GGA-PBEsol gives Pd_6 supported on bare W₂N(001) with the tetragonal β-Mo₂N structure (lowest-energy isomer identified, without surface reaction) (remark: the same calculation in r2SCAN+rVV10 missed its lab check; rests on an intact structure that is metastable against reacting with the surface; the surface is metastable, as it has a lower form; the flat form isn't level) an energy to split into adsorbed clusters of 4 and 2 atoms of 0.86 eV and an energy to split into adsorbed clusters of 3 and 3 atoms of 0.63 eV. r2SCAN + Landauer transport predicts that aluminum on the nickel sublattice at the asymmetric Σ75 boundary between (3 -4 0) and (2 -11 10) grains of CsCl-type NiAl misoriented by 52.2° (most favorable arrangement found at an antisite density of 1.63 nm⁻²) (remark: this method missed its lab check on pure metals' clean boundaries; a lower structure may exist; may not be converged) has a specific resistance of 0.717 fΩ m², a mean electron reflection probability (incident from the (3 -4 0) grain) of 42.2 %, a mean electron reflection probability (incident from the (2 -11 10) grain) of 42.8 % and a Landauer conductance per area of 0.5925 ×10¹⁵ S/m². r²SCAN gives an In atom (bonded to 5 O; 3.44 Å from the defect) at an O vacancy holding one H (charge +1; as H on metal; the missing O was bonded to 1 In, 1 Ga and 1 Zn; nearest metals Ga at 2.0 Å, Zn at 2.0 Å, In at 2.5 Å, Zn at 3.2 Å and In at 3.4 Å) in amorphous InGaZnO4 (remark: not checked against measurements; a learned potential made the glass; without the cell's charged background, about 0.2 eV higher per unit of positive charge; with the core hole its sign may differ) an initial-state In 1s binding-energy shift (relative to its element's mean in the defect-free film) of 0.03 eV and an initial-state In 1s binding-energy shift (relative to the same atom without the defect) of 0.13 eV. r2SCAN-D4//ωB97X-D3(BJ) predicts that the gas-phase dissociation [AlF3]2 → AlF3 + AlF3 (remark: not checked against measurements) has a bond dissociation energy at 0 K of 2.17 eV. HSE06 on r2SCAN+rVV10 geometries predicts that an isolated slab with 2 metal-atom layers built from bulk P21/c HfO₂ in the (001) orientation (with 2 adsorbed H₂O per face in a 26 Å² surface unit cell) (remark: not checked against measurements; sensitive to the arrangement of H; the k-mesh can miss a band edge) has an electron affinity (from the bulk band edge, mean of both faces) of 1.35 eV. r2SCAN+SOC + Boltzmann transport with a constant mean free path gives cubic Laves phase HfMo₂ (r2SCAN-relaxed structure) (remark: not checked against measurements) a transverse orbital magnetoresistance Δρ/ρ (averaged over three axes, with field times mean free path at 100 T nm) of 0.49 %, a transverse orbital magnetoresistance Δρ/ρ (averaged over three axes, with field times mean free path at 1000 T nm) of 23 %, a longitudinal orbital magnetoresistance Δρ/ρ (averaged over three axes, with field times mean free path at 100 T nm) of 0.086 % and a longitudinal orbital magnetoresistance Δρ/ρ (averaged over three axes, with field times mean free path at 1000 T nm) of 3.4 %. B3LYP-D4/C-PCM with 12 explicit outer waters gives As(C₂O₄)(OH)₄⁻ (aq) (octahedral, singlet, ligand bound by 2 carboxyl O; ligand, in any protonation state: oxalate) a mean bond length from As to the ligand's carboxyl O of 1.963 Å, a mean bond length from As to hydroxide of 1.807 Å, a number of hydrogen bonds donated to the outer waters of 3 and a number of hydrogen bonds accepted from the outer waters of 6. HSE06-D3(BJ)//r2SCAN+rVV10 with a CCSD(T) cluster correction gives the etch step (*Si)SiF3 + HF(g) + H2O(g) → *SiH + H2O(g) + SiF4(g) (HF breaking the last Si-Si back bond, with H2O as the proton's relay; once the site has reacted with 2 HF) on Si(111):H with one H per top Si (A = 1.15 nm² per surface cell) (remark: not checked against measurements; the product probably lies well above its usual form) a reaction energy (from the separated reactants to the separated products) of -1.01 eV. r2SCAN+rVV10 predicts that one Kr atom in hydrogenated amorphous carbon with 36 atomic percent hydrogen (simulated as C₉₆H₅₄) (at rest in the deepest energy well of a single cell, centered 2.34 Å from the closest atom of the undisturbed matrix, with a closest contact of 2.44 Å between Kr and H) (remark: the glass is a bond-switching model) has a Bader charge of Kr of 0.01 e, a largest displacement of an atom of the glass of 0.28 Å and a strain energy of the glass of 0.16 eV. HSE06+rVV10 on r2SCAN+rVV10 geometries gives one Bi atom on free-standing pristine monolayer 1T-SnS2 (remark: the same calculation in r2SCAN+rVV10 missed its lab check; may not be converged) a binding energy (at its deepest site, against the free atom, positive if bound) of 1.25 eV and an energy relative to the free atom (at the transition state for passing through) of 2.56 eV. RPBE//rev-vdW-DF2 predicts that a (112) slab of MoSi₂ [I4/mmm] (outer planes as cut: Mo/Si/Si/Mo at depths of 0.0/0.6/1.3/2.0 Å, axes: 3.2 × 3.2 × 7.9 Å) (remark: not checked against measurements) has a work function of 3.33 eV. Experiment gives MoSi2 (I4/mmm) a work function of 4.5 eV (approximate mid-value of reported values). optB88-vdW//rev-vdW-DF2 gives the reaction Zn(C2H5)F* → ZnF* + C2H5* on Ru(0001) (remark: the same calculation in rev-vdW-DF2 missed its lab check; the saddle is mainly another motion than the bond's breaking) an activation barrier from the adsorbed reactant of 0.23 eV and an energy of the transition state relative to the gas-phase reactant of -1.30 eV. ωB97M-V//ωB97X-D3(BJ) gives the metathesis reaction RuOF₄ + Al(CH₃)₃ → RuO(CH₃)F₃ + Al(CH₃)₂F in the gas phase (remark: not checked against measurements) a reaction enthalpy at 298 K of -241.2 kJ/mol, a Gibbs energy of reaction at 100 °C and 1 bar of -247.3 kJ/mol, a Gibbs energy of reaction at 200 °C and 1 bar of -249.3 kJ/mol, a Gibbs energy of reaction at 300 °C and 1 bar of -251.4 kJ/mol and a Gibbs energy of reaction at 400 °C and 1 bar of -253.4 kJ/mol. r2SCAN+rVV10 predicts that a 2-atom Ni cluster on TiN(111) terminated by a complete NH layer at the positions of the next N layer (lowest-energy non-flat-lying structure) (remark: an idealized termination) has a shortest Ni-Ni distance within the cluster of 2.15 Å, a shortest distance to a surface N atom of 1.98 Å, a net Bader charge on the cluster of 0.19 e, a net Hirshfeld spin moment on the cluster of 2.1 μB and an adhesion energy against the free cluster frozen in this shape (positive if bound) of 2.91 eV. r2SCAN+rVV10 gives one CO2 molecule in phosphosilicate glass with one P to eight Si (modelled as Si32P4O74) (at one cell's bottleneck, in a ring of 8 Si, 2 P and 10 O atoms, centred 2.21 Å from the nearest atom of the undisturbed glass, closest contact C to O 2.60 Å) (remark: not checked against measurements; the glass is a bond-switching model) a barrier to permeation (highest point of the easiest path through the glass, relative to the free gas) of 0.48 eV, a barrier to diffusion (highest point of the easiest path through the glass, relative to the lowest site) of 0.90 eV and a zero-point correction to the barrier to permeation of 0.04 eV. r2SCAN+rVV10//rev-vdW-DF2 gives an N,N'-dimethylacetamidinate (Me-amd) adlayer on Al/Co-terminated CoAl(110) (1.6 nm² cell, Me-amd: N,N'-dimethylacetamidinate) (remark: not checked against measurements; the surface itself rearranges; a forced packing, past saturation; the program warned about an electronic state; the slab's lower magnetic state isn't used) a mean formation energy per adsorbate (4.4 per nm², against CH4(g), NH3(g) and H2(g)) of 4.35 eV.